Crystal, Space group, Functional, Result
InSbSe, Pnma, hybrid DFT (HSE06), calculated least direct gap 1.43 eV
Re3ON, R-3m, DFT (r2SCAN), net magnetic moment 0.0 μB per atom